{"compound": "amorphous La0.78Zr0.22Ox", "method": "r2SCAN+rVV10", "remark": "a learned potential made the glass", "volumetric mass density [g/cm3]": 6.050, "elastic modulus (E) [GPa]": 83.759, "mean cationic coordination number ⟨CN⟩": 6.442, "mean nearest-neighbour bond distance [angstrom]": 2.394, "formation energy per atom [eV/atom]": -3.687}
{"compound": "amorphous Se0.57Ge0.29Sb0.14", "method": "r2SCAN+rVV10", "remark": "a learned potential made the glass", "harmonic c_V at 100 K [J/(g K)]": 0.214, "harmonic c_V at 150 K [J/(g K)]": 0.253, "harmonic c_V at 200 K [J/(g K)]": 0.271, "harmonic c_V at 250 K [J/(g K)]": 0.281, "harmonic c_V at 300 K [J/(g K)]": 0.286, "harmonic c_V at 400 K [J/(g K)]": 0.292}
{"compound": "amorphous Ta0.64Nb0.27Si0.09Ox", "method": "r2SCAN+rVV10", "remark": "a learned potential made the glass", "harmonic c_V at 100 K [J/(g K)]": 0.145, "harmonic c_V at 150 K [J/(g K)]": 0.214, "harmonic c_V at 200 K [J/(g K)]": 0.269, "harmonic c_V at 250 K [J/(g K)]": 0.311, "harmonic c_V at 300 K [J/(g K)]": 0.342, "harmonic c_V at 400 K [J/(g K)]": 0.385}
{"compound": "amorphous zinc indium oxide (Zn0.8In0.2O1.1)", "method": "r2SCAN+rVV10", "remark": "a learned potential made the glass", "Born effective charge averaged over In atoms [e]": 3.15, "Born effective charge averaged over O atoms [e]": -2.10, "Born effective charge averaged over Zn atoms [e]": 2.09}
{"compound": "amorphous Al49Si32Hf19 oxynitride with 20% N", "method": "r2SCAN+rVV10", "remark": "a learned potential made the glass", "density d [g/cm3]": 4.48}
{"compound": "amorphous Fe51Co34Zr15", "method": "r²SCAN", "remark": "a learned potential made the glass", "harmonic c_V at 100 K [J/(g K)]": 0.231, "harmonic c_V at 150 K [J/(g K)]": 0.305, "harmonic c_V at 200 K [J/(g K)]": 0.342, "harmonic c_V at 250 K [J/(g K)]": 0.361, "harmonic c_V at 300 K [J/(g K)]": 0.373, "harmonic c_V at 400 K [J/(g K)]": 0.385}
{"compound": "amorphous Se0.69Ge0.17Sn0.14", "method": "r2SCAN+rVV10", "remark": "a learned potential made the glass; this method failed its lab check; its conductivities tend to be low", "κ_AF(100 K) [W m⁻¹ K⁻¹]": 0.125, "κ_AF(150 K) [W m⁻¹ K⁻¹]": 0.132, "κ_AF(200 K) [W m⁻¹ K⁻¹]": 0.136, "κ_AF(250 K) [W m⁻¹ K⁻¹]": 0.137, "κ_AF(400 K) [W m⁻¹ K⁻¹]": 0.139, "κ_AF(500 K) [W m⁻¹ K⁻¹]": 0.139}
{"compound": "amorphous silicon-nitrogen-oxygen (36.4 at.% Si, 18.2 at.% N and 45.5 at.% O)", "system": "Li interstitial defect (Li_i), ⟨…⟩ over sites", "method": "HSE", "remark": "this method failed its lab check in oxides; a learned potential made the glass; HSE06 spreads holes too much in silica; the carrier often lies away from the defect", "(+/0) donor level above the valence band [eV]": 4.00, "(+/0) donor level below the conduction band [eV]": 1.46}
{"compound": "amorphous Hf0.52Nb0.23Al0.14La0.11Ox", "method": "r2SCAN+rVV10", "remark": "a learned potential made the glass", "harmonic c_V at 500 K [J/(g K)]": 0.400, "harmonic c_V at 600 K [J/(g K)]": 0.414}
{"compound": "amorphous antimony-sulfur (60 at.% Sb and 40 at.% S)", "method": "r2SCAN with HSE06's shift", "remark": "a learned potential made the glass", "refractive index n at λ = 1550 nm": 4.205}
{"compound": "amorphous Ta0.46Ti0.38Ge0.16Ox", "method": "r2SCAN+rVV10", "remark": "a learned potential made the glass", "amorphous limit of thermal conductivity (Cahill–Pohl) at 300 K [W m⁻¹ K⁻¹]": 0.86, "Cahill-Pohl minimum thermal conductivity at high temperature [W m⁻¹ K⁻¹]": 0.95, "longitudinal sound velocity [km/s]": 4.55, "shear wave velocity [km/s]": 2.49}
{"compound": "amorphous Si52La25Mg23 oxide", "method": "r2SCAN+rVV10", "remark": "a learned potential made the glass", "harmonic c_V at 500 K [J/(g K)]": 0.679, "harmonic c_V at 600 K [J/(g K)]": 0.712}